Computed values

## GeBi2Se2Te2 (space group R3m, #160)
vdW-DF-C09 results
harmonic mean of the directional hole effective masses: 1.044 m_0

## Zn3MgO4 (space group P3m1, #156), (11-20) surface plane, slab thickness = 4.9 Å
PBE+D3 results
valence band maximum below the vacuum level: 5.86 eV

## α-LiGaO2 (space group R-3m)
DFT (PBE) results
arithmetic mean of the Voigt and Reuss shear moduli: 72.49 GPa
Hill Young's modulus E_H: 182.0 GPa
c11: 311.9 GPa
c12: 92.29 GPa
c13: 36.25 GPa
c33: 203.9 GPa

## WCTe (space group Cmc2_1, #36), 2D sheet, N = 2 layers
DFT (PBEsol) results
work function Φ: 4.19 eV